Calculations on the Cu7Al3 (100) surface in C2/m (thickness t = 19.2 Å) with DFT (r2SCAN) yield a work function of 4.27 eV.